DFT results

* MoHfN2 [P-6m2, hexagonal]: PBEsol+SOC (remark: doubtful) ⟨vF⟩ 2.787 10⁵ m/s
* Ti2MnIr [P4/mmm], on the lattice of Ti2MnCo: r²SCAN (remark: doubtful) ⟨vF⟩ 4.102 10⁵ m/s
* lithium nickel oxide [C2/m, monoclinic], +4.5% (100) biaxial strain, out-of-plane dimension fixed: PBEsol ⟨vF⟩ 1.539 10⁵ m/s, DOS spin polarization near EF 99.07 %, highest spin moment of any atom 0.728 μ_B, E(ε) − E(0) 30.24 meV/atom, average in-plane normal stress (+ tensile, − compressive) 11.69 GPa
* HfTiSi2 [Cmmm]: RPBE (remark: doubtful) ⟨vF⟩ 4.042 10⁵ m/s
* PtTe2 [P-3m1]: LDA (remark: doubtful) ⟨vF⟩ 5.480 10⁵ m/s
* CdAg [Pm-3m, cubic]: r²SCAN (remark: doubtful) ⟨vF⟩ 15.10 10⁵ m/s
* Se [Pm-3m], +3.6% biaxial strain in the (001) plane: r²SCAN+D3(BJ) (remark: doubtful) ⟨vF⟩ 15.03 10⁵ m/s, E(ε) − E(0) 25.97 meV/atom
* Ru2NbTi [Fm-3m, cubic]: optB88-vdW ⟨vF⟩ 3.172 10⁵ m/s
* tin antimonide [P4/mmm, tetragonal], -0.75% [110] uniaxial strain: PBE+D3(BJ) (remark: doubtful) ⟨vF⟩ 11.72 10⁵ m/s
* Cu2In [P-3m1, trigonal]: vdW-DF-cx (remark: doubtful) ⟨vF⟩ 10.17 10⁵ m/s
* face-centered cubic ruthenium: LDA ⟨vF⟩ 7.173 10⁵ m/s, Voigt–Reuss–Hill shear modulus 216.9 GPa, isotropic Young's modulus in the Voigt–Reuss–Hill (VRH) scheme 541.4 GPa, elastic stiffness c11 551.2 GPa, elastic stiffness c12 261.9 GPa, elastic stiffness c44 284.5 GPa [experimental value: Ru (P63/mmc): Young's modulus 411.88 GPa; Ru (hcp, P63/mmc): shear modulus 173 GPa]
* ScLa3 [Imm2, orthorhombic], -1.2% [010] uniaxial strain: PBEsol ⟨vF⟩ 2.171 10⁵ m/s, E(ε) − E(0) 0.804 meV/atom, uniaxial stress σ (positive in tension) -0.588 GPa